Simulation summary

a t-HfO2 (101) slab in vacuum (P42/nmc, 5 cation layers) (indexing cell: 3.6 × 3.6 × 5.2 Å, supercell: 2×1, surfaces: bare) was studied in r2SCAN+rVV10 (remark: the same calculation in HSE06 missed its lab check; the k-mesh can miss a band edge), where its IP (bulk VBM, average of both sides) equals 7.67 eV.
The band of the C-C stretch of CH bonded to two C (mixed with the bend of CH bonded to two C; skeletal bend at Si bonded to C and three O; the 3rd highest in wavenumber of 4 such; one mode per cell) at the reacting site after the step O-H* + SiPh(OMe)3 → O-SiPh(OMe)2* + MeOH on amorphous SiO2 slab bearing 4.1 OH per square nanometer of surface (cell area 1.5 nm²) was studied in PBEsol (remark: not checked against measurements; one small patch, and a learned potential made the glass; the product may have lower forms; rough, from few k-points), where its per-cell infrared absorption intensity summed over x and y in the surface plane equals 2.4 km/mol.
Within LDA, Ca/Ta co-substituted wurtzite AlN with cation-site fractions of 16.7% Ca and 8.33% Ta (σ = 0, single SQS configuration, Al36Ca8Ta4N48) (remark: not checked against measurements) is found to have a unit-cell edge length a of 3.225 Å and a lattice constant c of 5.063 Å.
an adsorbed cobalt cluster of 4 atoms on single-layer WS2 (unreacted on the surface) was studied in rev-vdW-DF2 (remark: the same calculation in r2SCAN+rVV10 missed its lab check), where its energy of the heaped or upright form less the flat-lying form equals -0.60 eV.
A C atom (bonded to 3 H and C; 0.6 Å above the adsorbate-free surface's top heavy atom; one of 2 alike) of intact adsorbed AlEt3 on clean a-InGaZnO4 slab (at a coverage of 0.86/nm²) was studied in HSE06 ΔSCF on r2SCAN+rVV10 geometries (remark: not checked against measurements; one small patch, and a learned potential made the glass; at best metastable, as a reacted form is lower), where its ΔBE(C 1s) vs. C bonded to 3 H and C in AlEt3(g) equals -0.59 eV.
Within binary-encounter-Bethe (BEB) theory on Hartree-Fock orbitals with an ωB97M-V threshold, gaseous In(AsH3) (name: (arsine)indium) (remark: not checked against measurements) is found to have a total electron-impact ionization cross section at 8 eV of 1.49 Å², a total electron-impact ionization cross section at 10 eV of 2.58 Å², a total electron-impact ionization cross section at 12 eV of 3.62 Å², a total electron-impact ionization cross section at 15 eV of 5.10 Å², a total electron-impact ionization cross section at 20 eV of 7.33 Å² and a total electron-impact ionization cross section at 30 eV of 9.60 Å².
adsorbed HN(CH3)2 on Mo(110) was studied in optB88-vdW//rev-vdW-DF2 (remark: the same calculation in rev-vdW-DF2 missed its lab check), where its chemisorption or physisorption energy (negative if bound) equals -1.35 eV and its energy of formation from CH4(g), NH3(g) and H2(g) equals 0.53 eV.
Within PBE0-D3(BJ), gaseous SiH3(OH) is found to have a central-atom-to-ligand Si-H distance of 1.479 Å, a central-atom-to-ligand Si-O distance of 1.649 Å, an intrinsic atomic orbital charge on the central Si of 0.92 e and a Bader charge of the central Si atom of 2.87 e.
An inhibitor layer of chlorotrimethylsilane (bound by SiMe3Cl + H* → SiC3H9* + HCl) on a-Si3N4 with 4.3 NH2/nm² and 4.3 NH/nm² (1.16 nm² supercell) was studied in ωB97M-V//r2SCAN+rVV10 (remark: r2SCAN+rVV10 missed its lab check on layers' densities and losses; one patch of a glass that a learned potential made; the full layer is unfavourable at 200 °C and 100 Pa; the slab has a lower form; this layer may not form), where its reaction energy per added molecule from 1.7 to 2.6 per nm² equals 0.41 eV and its reaction energy per added molecule from 2.6 to 3.4 per nm² equals 0.86 eV.
The reaction Hf(OtBu)4 → C16H35HfO4* + H* (by C-H scission; Hf(OtBu)4 = tetrakis(tert-butoxo)hafnium) at a full inhibitor layer of acetic acid (bound by AcOH → C2H3O2* + ½ H2; 7.6 per nm²), less one molecule per cell, on clean ruthenium (0001) surface (1.57 nm² supercell) was studied in rev-vdW-DF2//r2SCAN+rVV10 (remark: not checked against measurements), where its ETS relative to the separated reactants equals 1.65 eV, its transition-state energy relative to the adsorbed state equals 2.27 eV, its TS energy on the inhibited surface relative to that on the uninhibited surface, each at its best site equals 3.20 eV and its adsorbed-product state energy with respect to the isolated reactants equals 1.24 eV.
Within optB88-vdW//rev-vdW-DF2, CH3CNHCH2/δ-Ni2Si(100) (Ni-terminated, axes b < a < c) (remark: the same calculation in rev-vdW-DF2 missed its lab check) is found to have an energy of formation from CH4(g), NH3(g) and H2(g) of 2.63 eV.
Within r2SCAN, a freestanding 1.86 nm (111) film of cubic Cu (Fm-3m) (9 atomic planes, ordered array of 9 N adatoms per nm² on the upper surface, at 300 K, current flow in the [1-21] direction) (remark: not checked against measurements; the adsorbed layer is unstable against desorbing as molecules) is found to have a Sharvin conductance per unit width with EF shifted by -0.2 eV of 21.9 G₀/nm, a Sharvin conductance per unit width with EF shifted by -0.1 eV of 21.7 G₀/nm, a Sharvin conductance per unit width with EF shifted by +0.1 eV of 20.7 G₀/nm and a Sharvin conductance per unit width with EF shifted by +0.2 eV of 19.8 G₀/nm.
One HF molecule in hydrogenated amorphous silicon (a-Si:H) containing 10% hydrogen (H12Si108 supercell) (lowest-energy site in one cell, centered 2.89 Å from the nearest atom of the pristine glass, shortest contact H–Si 2.28 Å) was studied in PBE0-D3(BJ) on r2SCAN+rVV10 geometries (remark: not checked against measurements; a learned potential made the glass; for the intact gas, which may also react with the glass), where its insertion energy (from the gas phase, negative when bound) equals -0.16 eV.
Within r2SCAN ΔSCF on r2SCAN+rVV10 geometries, a surface Ru atom (bonded to 6 Al and 4 Ru, and to C of the adsorbate; 0.1 Å above the adsorbate-free surface's top heavy atom; Ru-Al 2.54 to 2.64 Å, Ru-Ru 2.92 to 3.11 Å, Ru-adsorbate C 2.29 Å) beside reacted W(CO)6 (split into C4O4W (on Al and Ru) and 2 × CO (on Ru)) on clean RuAl(110) surface (at a coverage of 1.00/nm²) (remark: its lab check passed, but had no case like this; its calibration, in a metal, may not carry over; other products may be lower) is found to have a Ru 3d5/2 core-level binding energy relative to EF (calibrated against one experimental peak) of 278.60 eV.
ion-pair production in the gas phase (e + RhF(CO)2 → Rh(CO)2⁺ + F⁻ + e) was studied in PBE0-D3(BJ)//ωB97X-D3(BJ) (remark: not checked against measurements; a ground state's spin is unsure), where its thermodynamic threshold (T = 0 K) equals 8.94 eV.
Within PBEsol, the Σ11(332)[1-10] STGB in bcc Ta (remark: not checked against measurements) is found to have a work of separation per unit area of 4.63 J/m2.
AlHF2* → AlF2* + H* on the Al-terminated Al3Ti(110) surface was studied in r2SCAN+rVV10//rev-vdW-DF2 (remark: the same calculation in rev-vdW-DF2 missed its lab check), where its transition-state energy relative to the adsorbed reactant equals 0.38 eV and its ETS relative to the gas-phase reactant equals -1.75 eV.
the aqueous conversion of [MoF(OH)3(H2O)2] (distorted octahedral, triplet) to [MoF(OH)3(H2O)] (trigonal bipyramidal, triplet) (mass-balanced with liquid-phase water) was studied in LC-ωPBE-D3(BJ)/SMD//B3LYP-D4 with no outer waters (remark: not checked against measurements), where its standard Gibbs free energy change at 25 °C equals -8.7 kJ/mol.
Hf_Al substitutional defect at the 180° DW on (21-30) in wz-AlN (charge state +1, one defect per 83 Å² of an IDB* kinked every 2½ cells, wall step displacing the kinks, +4% biaxial strain perpendicular to the polarization) was studied in PBEsol on r2SCAN+rVV10 geometries (remark: not checked against measurements), where its domain-wall propagation barrier in the absence of the defect, at equal wall area equals 0.581 eV.
Within r2SCAN, Ti/NiSi(010), MnP-type substrate, one adsorbed Ti atom per cell (slab cell with in-plane area A = 114 Å^2) is found to have a mean Ni-Ti bond length between added atoms and substrate of 2.72 Å and a mean Si-Ti bond length between added atoms and substrate of 2.65 Å.
An O atom (neighbours Ga at 1.84 Å (which has 4 O), Ga at 1.84 Å (3 O), Ga at 2.03 Å (5 O); 3.23 Å from the defect) at an O vacancy holding one H (charge 0; as H on metal; the missing O was bonded to 2 Ga and 1 Zn; nearest metals Ga at 1.6 Å, Ga at 1.9 Å, Zn at 2.2 Å, Ga at 3.2 Å and Ga at 3.3 Å) in amorphous mixed oxide of indium, gallium and zinc in the atomic proportions 1:3:2 was studied in r2SCAN (remark: a learned potential made the glass; this form is never the stable one in HSE06), where its s-orbital spin population in the atom's PAW sphere equals 0.006 electrons and its np↑ − np↓ within the atomic PAW sphere equals 0.044 electrons.
The reaction Hf* + 4 F* + 2 SiH4(g) → Hf vacancy + HfH2F2(g) + 2 SiH3F(g) at a top Hf atom (originally bonded to 6 F) on HfF4(100) (1.52 nm² cell) was studied in RPBE//r2SCAN+rVV10 (remark: r2SCAN+rVV10 missed its lab check on which materials etch), where its energy of the overall reaction per atom removed equals 3.02 eV.
Within r2SCAN ΔSCF on r2SCAN+rVV10 geometries, a Si atom (in C3H9Si; bonded to 3 C, and to Si of the surface) of reacted SiMe3(NHSiMe3) (split into C3H9Si (on Si) and C3H10NSi (on Si)) on bare Si(100), with buckled dimers (p(2×2)) (coverage 0.85 per nm²) (remark: its lab check passed, but had no case like this; other products may be lower) is found to have a Si 2p3/2 binding energy (referenced to the vacuum level of the adsorbate-free surface, calibrated to one measured line) of 104.87 eV, a binding energy offset of the silicon 2p3/2 photoemission peak from the substrate's own peak of 0.62 eV, a Si 2p3/2 core-level shift excluding final-state screening, relative to the same line of the substrate of -0.40 eV and a final-state component of the Si 2p3/2 CLS (referenced to the substrate line) of 1.02 eV.
Bis(tert-butylimido)bis(dimethylamido)molybdenum adsorbed on AlN(0001), with NH2 on three in four of the top Al atoms and NH3 on the rest (1.00 nm² cell, gas at 10 Pa) was studied in transition-state theory on r2SCAN+rVV10 (remark: not checked against measurements; crowded by its periodic images; the polar slab has an unscreened field), where its log10(θ) at adsorption-desorption equilibrium for the intact molecule, 250 °C, reactions ignored equals -6.4.